DFT results

formula, space group, functional, shear modulus [GPa], Young's modulus E [GPa]
LaMg4Cu2, "P42/mnm, no. 136", r²SCAN, 24, 63
Sc5Al, Cmmm, r²SCAN, 41, 101
Sr3Au4Si4, "Immm, no. 71", r²SCAN, 36, 93
Ni6Si2B, "P-62m, no. 189", r²SCAN, 87, 233
Mn3CoRu2As3, "Amm2, no. 38", r²SCAN, 66, 173
TiIn7Ga8Sb16, I-42m, r²SCAN+rVV10, 25, 64
Y4Sb3, I-43d, r²SCAN, 34, 88
Ba2Ag5Al5, "Amm2, no. 38", r²SCAN, 34, 87